DFT results

| formula | symmetry | theory | result |
|---|---|---|---|
| TaTeBr9 | P21/m | r2SCAN+rVV10 shifted to the HSE06 gap | real part of the refractive index at 589 nm with the electric field 5° off the a axis 2.46; index of refraction for b-polarized light (589 nm) 2.48; refractive index at 589 nm for light polarized nearly perpendicular to the ab plane 2.55 |
| Sr2FeScO5 | Cmc21 | r2SCAN+U shifted to the HSE06 gap | index of refraction along a at a wavelength of 589 nm 2.05; index of refraction for b-polarized light (589 nm) 2.01; refractive index n_c at 589 nm 2.00 |
| RhPoCl | C2/m | r2SCAN+rVV10 shifted to the HSE06 gap | real part of the refractive index at 589 nm with the electric field 57° off the a axis 3.97; index of refraction for b-polarized light (589 nm) 4.26; n (λ = 589 nm, E at 27° to c) 5.07 |
| HgCd4Se5 | P3m1 | r2SCAN+rVV10 shifted to the HSE06 gap | n(E ⊥ c) at 589 nm 2.70; refractive index n_c at 589 nm 2.73 |
| Mg14NiFeO16 | Pmmm | r2SCAN+U shifted to the HSE06 gap | index of refraction along a at a wavelength of 589 nm 1.79; index of refraction for b-polarized light (589 nm) 1.79; refractive index n_c at 589 nm 1.76 |
| CsAuCl2 | R-3m | r2SCAN+rVV10 shifted to the HSE06 gap | n(E ⊥ c) at 589 nm 1.53; refractive index n_c at 589 nm 1.68 |
| Sr2FeCrO6 | P1 | r2SCAN+U shifted to the HSE06 gap | n (λ = 589 nm, E at 51° to c) 2.84; refractive index at 589 nm in a direction 52° from the b axis 2.90; refractive index at 589 nm in a direction 46° from the b axis 3.94 |
| MgHg2Cd2Se5 | I-4m2 | r2SCAN+rVV10 shifted to the HSE06 gap | n(E ⊥ c) at 589 nm 2.68; refractive index n_c at 589 nm 2.83 |
| TlInSiF6 | P3m1 | r2SCAN shifted to the HSE06 gap | n(E ⊥ c) at 589 nm 1.78; refractive index n_c at 589 nm 1.76 |
| CsCa2Br5 | Immm | r2SCAN+rVV10 shifted to the HSE06 gap | index of refraction along a at a wavelength of 589 nm 1.82; index of refraction for b-polarized light (589 nm) 1.84; refractive index n_c at 589 nm 1.84 |
| NaLiMnO3 | C2/m | r2SCAN+U shifted to the HSE06 gap | refractive index n for 589 nm light polarised normal to (001) 2.08; index of refraction along a at a wavelength of 589 nm 2.28; index of refraction for b-polarized light (589 nm) 2.30 |
| C10H8Cl2N2OPb | C2 | r2SCAN+rVV10 shifted to the HSE06 gap | index of refraction for b-polarized light (589 nm) 1.87; real part of the refractive index at 589 nm with the electric field 30° off the a axis 1.94; n (λ = 589 nm, E at 25° to c) 2.38 |
| NiOF3 | P-1 | r2SCAN+U+rVV10 shifted to the HSE06 gap | real part of the refractive index at 589 nm with the electric field 47° off the a axis 1.78; refractive index at 589 nm in a direction 30° from the b axis 1.85; n (λ = 589 nm, E at 43° to c) 2.92 |
| C4H4BrCuO4PS | P21/c | r2SCAN+rVV10 shifted to the HSE06 gap | refractive index n_c at 589 nm 1.67; refractive index at 589 nm normal to the bc plane 1.88; index of refraction for b-polarized light (589 nm) 1.97 |
| NiCr3P6Te2O24 | P1 | r2SCAN+U shifted to the HSE06 gap | real part of the refractive index at 589 nm with the electric field 6° off the a axis 1.90; refractive index at 589 nm in a direction 25° from the b axis 1.92; refractive index at 589 nm for light polarized nearly perpendicular to the ab plane 2.08 |
| Bi3Te2Cl10 | P-1 | r2SCAN+rVV10 shifted to the HSE06 gap | refractive index at 589 nm in a direction 33° from the b axis 1.55; real part of the refractive index at 589 nm with the electric field 42° off the a axis 2.25; n (λ = 589 nm, E at 20° to c) 2.57 |